PBEsol gives (Mg, Hf) co-doped layered hexagonal AlN with 8.33% Mg and 8.33% Hf on the cation sites, layers held flat (clamped to the wurtzite phase's (0001) plane at -2% biaxial strain, one quasi-random Al40Mg4Hf4N48 cell) (remark: not checked against measurements) a relative energy with respect to the wurtzite film of 439.7 meV per formula unit.
r2SCAN+rVV10 gives yttrium-doped AlN, hexagonal BN-like polymorph with planarity enforced, 8.33% cation-site doping (clamped to the wurtzite phase's (0001) plane at +2% biaxial strain, one quasi-random Al44Y4N48 cell) (remark: not checked against measurements) a relative energy with respect to the wurtzite film of 270.4 meV per formula unit.
r2SCAN+rVV10 gives Zr-doped layered hexagonal Al₀.₇₅Sc₀.₂₅N with charge-compensating cation vacancies (Zr on 6.25%, vacancies on 2.08% of cation sites), layers held flat (clamped to the wurtzite phase's (0001) plane at -2% biaxial strain, one quasi-random Al32Sc12Zr3N48 cell) (remark: not checked against measurements) a relative energy with respect to the wurtzite film of 321.4 meV per formula unit.
PBEsol gives (Zn, Ti) co-doped layered hexagonal GaN with 16.7% Zn and 16.7% Ti on the cation sites, layers held flat (clamped to the wurtzite phase's (0001) plane at +2% biaxial strain, one quasi-random Ga32Zn8Ti8N48 cell) (remark: not checked against measurements) a relative energy with respect to the wurtzite film of 292.4 meV per formula unit.
r2SCAN gives layered hexagonal (held flat) ZnO with Cd on 25% of the cation sites (clamped to the wurtzite phase's (0001) plane at -3% biaxial strain, one quasi-random Zn36Cd12O48 cell) (remark: not checked against measurements) a relative energy with respect to the wurtzite film of 330.4 meV per formula unit.
r2SCAN gives (Mg, Ti) co-doped layered hexagonal AlN with 16.7% Mg and 16.7% Ti on the cation sites, layers held flat (clamped to the wurtzite phase's (0001) plane at -2% biaxial strain, one quasi-random Al32Mg8Ti8N48 cell) (remark: not checked against measurements) a relative energy with respect to the wurtzite film of 415.4 meV per formula unit.